Calculated properties

## CH on the (211) surface of rhodium precovered with 5.6 carbon atoms per nm², in-plane cell area 1.07 nm²
rev-vdW-DF2 results
remark: the layer rearranges into a lower form than its reference
d(C_ads–Rh_surf), shortest: 1.96 Å
internal C-H bond length of the adsorbate: 1.10 Å